According to r2SCAN, an O atom (bonded to 1 Ga and 3 Zn; 2.64 Å from the defect) at an O vacancy holding one H (charge -1; as H on metal; the missing O was bonded to 1 In, 1 Ga and 2 Zn; nearest metals Zn at 1.8 Å, In at 2.0 Å, Ga at 2.2 Å, Zn at 2.3 Å and In at 3.4 Å) in amorphous InGaZnO4 (cooled at 270 K/ps) (remark: such values missed their lab check; a learned potential made the glass; it may ionize in a larger cell; metals trap two of the electrons, and in HSE06 such forms are almost never as stable as charge +1; includes a lasting rearrangement of the glass) has a ¹⁷O QCC (C_Q) of -2.25 MHz and an electric field gradient asymmetry parameter of 0.42.